First-principles data

electron-impact cracking of SnClBr gas to SnBr⁺ + Cl + 2e⁻
functional: ωB97M-V//ωB97X-D3(BJ)
remark: not checked against measurements
thermochemical onset at 0 K: 10.97 eV

gas-phase EI fragmentation Nb(OH) + e⁻ → [OH]⁺ + Nb + 2e⁻
functional: ωB97M-V//ωB97X-D3(BJ)
remark: not checked against measurements
thermochemical onset at 0 K: 17.68 eV

gas-phase dissociative electron attachment e⁻ + NbO(OMe) → NbO⁻ + OCH3
functional: r²SCAN-D4//ωB97X-D3(BJ)
remark: not checked against measurements
thermochemical onset at 0 K: 3.21 eV

the gas-phase dissociative ionization e⁻ + TeH(SiH3) → Te(SiH3)⁺ + H + 2 e⁻
functional: PBE0-D3(BJ)//ωB97X-D3(BJ)
remark: not checked against measurements
thermochemical onset at 0 K: 11.17 eV

electron-impact cracking of Zr(O)H2 gas to Zr(O)H⁺ + H + 2e⁻
functional: r²SCAN-D4//ωB97X-D3(BJ)
remark: not checked against measurements
thermochemical onset at 0 K: 9.93 eV

gas-phase DEA channel GeCl3(OH) + e⁻ → GeCl3 + OH⁻
functional: CCSD(T)//ωB97X-D3(BJ)
remark: not checked against measurements
thermochemical onset at 0 K: 2.50 eV

EI fragmentation SBr + e⁻ → Br⁺ + S + 2e⁻ in the gas phase
functional: CCSD(T)//ωB97X-D3(BJ)
remark: not checked against measurements
thermochemical onset at 0 K: 14.06 eV

the gas-phase ion-pair formation e⁻ + GeCl2(C2H4) → GeCl2⁻ + C2H4⁺ + e⁻
functional: PBE0-D3(BJ)//ωB97X-D3(BJ)
remark: not checked against measurements
thermochemical onset at 0 K: 9.05 eV

dissociative attachment process e + SiHF → F⁻ + SiH in the gas phase
functional: CCSD(T)//ωB97X-D3(BJ)
remark: not checked against measurements
thermochemical onset at 0 K: 2.82 eV

EI fragmentation LiI + e⁻ → I⁺ + Li + 2e⁻ in the gas phase
functional: CCSD(T)//ωB97X-D3(BJ)
remark: not checked against measurements
thermochemical onset at 0 K: 13.75 eV

gas-phase DEA channel (SiF3)2O + e⁻ → SiF3O + SiF3⁻, parent molecule: hexafluorodisiloxane
functional: PBE0-D3(BJ)//ωB97X-D3(BJ)
remark: not checked against measurements
thermochemical onset at 0 K: 3.88 eV

dissociative attachment process e + InFCl → Cl⁻ + InF in the gas phase
functional: ωB97M-V//ωB97X-D3(BJ)
remark: not checked against measurements
thermochemical onset at 0 K: -1.85 eV